| Crystal | Case | Theory | Remark | Result |
|---|---|---|---|---|
| a shorted capacitor of polar (Pca21) HfO2 (111) between V(111) electrodes | 6 cation planes thick, bcc V strained to fit the film, abrupt single-domain model, polarization counted from cubic fluorite | LDA on r2SCAN+rVV10 geometries | the same calculation in r2SCAN+rVV10 missed its lab check; an electrode reconstructed; includes any change in the interface's bonding | n-type SBH difference between polarization states (away from minus toward the electrode) -0.15 eV |
| ferroelectric Pca2_1 HfO2(001) film sandwiched between Ti-terminated TiN(111) electrodes under short-circuit conditions | 8 cation planes thick, rock-salt TiN strained to fit the film, abrupt single-domain model, polarization counted from cubic fluorite, with 1/2 O removed and 1/2 N added for each outermost cation at its top interface, at the top electrode | RPBE on r2SCAN+rVV10 geometries | the same calculation in r2SCAN+rVV10 missed its lab check; a band edge is near the Fermi level in r2SCAN+rVV10, so carriers may spill into the film; electrons in the film probably pin an interface's barrier; includes any change in the interface's bonding | n-type SBH difference between polarization states (away from minus toward the electrode) 1.19 eV |
| polar orthorhombic Hf0.5Zr0.5O2(001) thin film (space group Pca2_1) with silicon-terminated CoSi2(001) top and bottom electrodes shorted together | 8 cation planes thick, ordered alloy, fluorite-type CoSi2 strained to fit the film, abrupt single-domain model, polarization counted from cubic fluorite, with 1/2 O removed and 1/2 N added for each outermost cation at its top interface, at the top electrode | TASK on r2SCAN+rVV10 geometries | the same calculation in r2SCAN+rVV10 missed its lab check; the electrode is strained by up to 5.1%; includes any change in the interface's bonding | n-type SBH difference between polarization states (away from minus toward the electrode) -0.54 eV |
| shorted capacitor of polar (Pca21) ZrO2 (001) on Ti-ended TiN(111) and under Mo(110) | 8 cation planes thick, rock-salt TiN and bcc Mo strained to fit the film, abrupt single-domain model, polarization counted from cubic fluorite, at the top electrode | RPBE on r2SCAN+rVV10 geometries | the same calculation in r2SCAN+rVV10 missed its lab check; a band edge is near the Fermi level in r2SCAN+rVV10, so carriers may spill into the film; electrons in the film probably pin an interface's barrier; includes any change in the interface's bonding | n-type SBH difference between polarization states (away from minus toward the electrode) -0.17 eV |
| shorted FeCAP made of (001)-oriented Pca21 HfO2 and Mo(110) electrodes | 8 cation planes thick, bcc Mo strained to fit the film, abrupt single-domain model, polarization counted from cubic fluorite, with 1/2 O added and 1/2 H added for each outermost cation at its top interface, at the top electrode | TASK on r2SCAN+rVV10 geometries | the same calculation in r2SCAN+rVV10 missed its lab check; includes any change in the interface's bonding | n-type SBH difference between polarization states (away from minus toward the electrode) 0.31 eV |
| shorted FeCAP made of (001)-oriented Pca21 Hf0.5Zr0.5O2 and W(110) electrodes | 8 cation planes thick, ordered alloy, bcc W strained to fit the film, abrupt single-domain model, polarization counted from cubic fluorite, with 1/2 O added for each outermost cation at its top interface, at the top electrode | TASK on r2SCAN+rVV10 geometries | the same calculation in r2SCAN+rVV10 missed its lab check; includes any change in the interface's bonding | n-type SBH difference between polarization states (away from minus toward the electrode) 0.21 eV |
| shorted FeCAP made of (001)-oriented Pca21 Hf0.5Zr0.5O2 and Ag(111) electrodes | single-domain ordered-alloy film of 8 cation layers, abrupt interfaces, fcc-Ag coherently strained to the film, cubic fluorite as the polarization reference | PBEsol with a finer k-mesh on r2SCAN+rVV10 geometries | the same calculation in r2SCAN+rVV10 missed its lab check; includes any change in the interface's bonding | n-type SBH difference between polarization states (away from minus toward the electrode) -0.50 eV |
| ferroelectric Pca2_1 Hf0.5Zr0.5O2(001) film sandwiched between Ti-terminated TiN(111) electrodes under short-circuit conditions | 8 cation planes thick, ordered alloy, rock-salt TiN strained to fit the film, abrupt single-domain model, polarization counted from cubic fluorite, with 1/2 O removed for each outermost cation at its top interface, at the bottom electrode | LDA on r2SCAN+rVV10 geometries | the same calculation in r2SCAN+rVV10 missed its lab check; includes any change in the interface's bonding | n-type SBH difference between polarization states (away from minus toward the electrode) 0.49 eV |
| shorted FeCAP made of (111)-oriented Pca21 HfO2 and Ru(0001) electrodes | 6 cation planes thick, hcp Ru strained to fit the film, abrupt single-domain model, polarization counted from cubic fluorite, with 1 O added for each outermost cation at its top interface, at the bottom electrode | PBEsol on r2SCAN+rVV10 geometries | the same calculation in r2SCAN+rVV10 missed its lab check; includes any change in the interface's bonding | n-type SBH difference between polarization states (away from minus toward the electrode) -0.15 eV |
| zero-bias junction of w-ZnO(0001) with O-terminated IrO2(101) on both sides | 8 cation planes thick, rutile IrO2 strained to fit the film, abrupt single-domain model | RPBE on r2SCAN+rVV10 geometries | the same calculation in r2SCAN+rVV10 missed its lab check; sensitive to spin; a band edge is near the Fermi level in r2SCAN+rVV10, so carriers may spill into the film; includes any change in the interface's bonding | n-type SBH difference between polarization states (away from minus toward the electrode) 0.64 eV |
| a shorted capacitor of wurtzite Al0.67Sc0.33N (0001) between Mo(110) electrodes | 8 cation planes thick, ordered alloy with zigzag chains of the rarer cation, bcc Mo strained to fit the film, single domain, with Mg in place of all the outermost cations at its top interface, at the bottom electrode | RPBE on r2SCAN+rVV10 geometries | the same calculation in r2SCAN+rVV10 missed its lab check; an interface reacted; includes any change in the interface's bonding | n-type SBH difference between polarization states (away from minus toward the electrode) -0.48 eV |
| shorted FeCAP made of (001)-oriented Pca21 Hf0.5Zr0.5O2 and Mo(110) electrodes | 8 cation planes thick, ordered alloy, bcc Mo strained to fit the film, abrupt single-domain model, polarization counted from cubic fluorite, with 1/2 N added for each outermost cation at its top interface, at the bottom electrode | r2SCAN+rVV10 | this method missed its lab check; includes any change in the interface's bonding | n-type SBH difference between polarization states (away from minus toward the electrode) -0.02 eV; effective interfacial screening length -0.001 Å |
| a shorted capacitor of wurtzite Al0.67Sc0.33N (0001) on Pt(111) and under Pd(111) | 8 cation planes thick, ordered alloy with zigzag chains of the rarer cation, fcc Pt and fcc Pd strained to fit the film, abrupt single-domain model, at the top electrode | TASK on r2SCAN+rVV10 geometries | the same calculation in r2SCAN+rVV10 missed its lab check; includes any change in the interface's bonding | n-type SBH difference between polarization states (away from minus toward the electrode) 0.30 eV |
| shorted FeCAP made of (001)-oriented Pca21 HfO2 and Ti(0001) electrodes | t = 8 cation layers, hcp Ti strained to film, monodomain, abrupt interfaces, P = 0 for cubic fluorite | PBEsol with a finer k-mesh on r2SCAN+rVV10 geometries | the same calculation in r2SCAN+rVV10 missed its lab check; includes any change in the interface's bonding | n-type SBH difference between polarization states (away from minus toward the electrode) 0.23 eV |
| metal-ferroelectric-metal stack of (111)-oriented Pca2_1 Hf0.5Zr0.5O2 and Rh(111) electrodes at zero bias | 6 cation planes thick, ordered alloy, fcc Rh strained to fit the film, abrupt single-domain model, polarization counted from cubic fluorite, with 1 O added for each outermost cation at its top interface, at the bottom electrode | PBEsol on r2SCAN+rVV10 geometries | the same calculation in r2SCAN+rVV10 missed its lab check; includes any change in the interface's bonding | n-type SBH difference between polarization states (away from minus toward the electrode) 0.01 eV |
| zero-bias junction of w-Ga0.67Sc0.33N(0001) with Al-terminated NiAl(001) on both sides | t = 8 cation layers, ordered zigzag chains of minority cations, NiAl (CsCl type) strained to film, monodomain, abrupt interfaces | RPBE on r2SCAN+rVV10 geometries | the same calculation in r2SCAN+rVV10 missed its lab check; includes any change in the interface's bonding | n-type SBH difference between polarization states (away from minus toward the electrode) -0.94 eV |
| metal-ferroelectric-metal stack of (111)-oriented Pca2_1 Hf0.5Zr0.5O2 and Pt(111) electrodes at zero bias | 6 cation planes thick, ordered alloy, fcc Pt strained to fit the film, abrupt single-domain model, polarization counted from cubic fluorite, with 1/2 O added for each outermost cation at its top interface, at the bottom electrode | TASK on r2SCAN+rVV10 geometries | the same calculation in r2SCAN+rVV10 missed its lab check; an electrode reconstructed; includes any change in the interface's bonding | n-type SBH difference between polarization states (away from minus toward the electrode) 0.29 eV |
| shorted capacitor of wurtzite Al0.67Sc0.33N (0001) on Ti-ended TiN(111) and under W(110) | 8 cation planes thick, ordered alloy with zigzag chains of the rarer cation, rock-salt TiN and bcc W strained to fit the film, abrupt single-domain model, at the top electrode | RPBE on r2SCAN+rVV10 geometries | the same calculation in r2SCAN+rVV10 missed its lab check; the bottom electrode is strained by up to 5.6%; includes any change in the interface's bonding | n-type SBH difference between polarization states (away from minus toward the electrode) -0.45 eV |
| ferroelectric Pca2_1 ZrO2(001) film sandwiched between Ti-terminated TiB2(0001) electrodes under short-circuit conditions | 8 cation layers, mismatch taken up by straining the AlB2-type TiB2, abrupt interfaces, no domain walls, P = 0 taken at cubic fluorite | spin-polarized r2SCAN+rVV10 on geometries relaxed without spin | the same calculation in r2SCAN+rVV10 missed its lab check; includes any change in the interface's bonding | n-type SBH difference between polarization states (away from minus toward the electrode) 0.32 eV |
| shorted FeCAP made of (001)-oriented Pca21 HfO2 and Al(111) electrodes | 8 cation monolayers, single-domain state, abrupt contacts to face-centred cubic Al strained onto the film, P defined relative to centrosymmetric cubic fluorite | PBEsol on r2SCAN+rVV10 geometries | the same calculation in r2SCAN+rVV10 missed its lab check; the electrode is strained by up to 7.3%; includes any change in the interface's bonding | n-type SBH difference between polarization states (away from minus toward the electrode) -0.19 eV |
| short-circuited TaN(001)/Hf0.5Zr0.5O2(001)/TaN(001) heterostructure with Hf0.5Zr0.5O2 in the polar orthorhombic phase (Pca2_1) | 8 cation monolayers, chemically ordered, rocksalt TaN epitaxially strained to the ferroelectric, atomically sharp interfaces, monodomain, P referenced to the Fm-3m fluorite phase | PBEsol on r2SCAN+rVV10 geometries | the same calculation in r2SCAN+rVV10 missed its lab check; the electrode is strained by up to 6.9%; includes any change in the interface's bonding | n-type SBH difference between polarization states (away from minus toward the electrode) 0.43 eV |
| zero-bias junction of w-AlN(0001) with Ti-terminated TiN(111) on both sides | 8 cation planes thick, rock-salt TiN strained to fit the film, abrupt single-domain model, with 1 N added for each outermost cation at its top interface, at the bottom electrode | TASK on r2SCAN+rVV10 geometries | the same calculation in r2SCAN+rVV10 missed its lab check; an electrode reconstructed; includes any change in the interface's bonding | n-type SBH difference between polarization states (away from minus toward the electrode) -0.61 eV |
| ferroelectric Pca2_1 ZrO2(001) film sandwiched between Ti-terminated TiN(111) electrodes under short-circuit conditions | 8 cation planes thick, rock-salt TiN strained to fit the film, abrupt single-domain model, polarization counted from cubic fluorite, with 1/2 O added and 1/2 H added for each outermost cation at its top interface, at the top electrode | PBEsol with a finer k-mesh on r2SCAN+rVV10 geometries | the same calculation in r2SCAN+rVV10 missed its lab check; a band edge is near the Fermi level in r2SCAN+rVV10, so carriers may spill into the film; electrons in the film probably pin an interface's barrier; includes any change in the interface's bonding | n-type SBH difference between polarization states (away from minus toward the electrode) 0.09 eV |
| a shorted capacitor of wurtzite AlN (0001) between Nb(111) electrodes | 8 cation planes thick, bcc Nb strained to fit the film, abrupt single-domain model | r2SCAN+rVV10 | this method missed its lab check; an electrode reconstructed; includes any change in the interface's bonding | n-type SBH difference between polarization states (away from minus toward the electrode) -0.22 eV; effective interfacial screening length -0.007 Å |